crystal & space group & functional & remark & highest-frequency Γ mode without LO–TO splitting [1/cm] \\
\hline
RbGaF$_4$ & I-4m2, #119 & PBE & without LO-TO splitting & 590 \\